Simulation summary

[SCAN] CoPtPdNi (P4mm): magnetization M = 0.94 μ_B/atom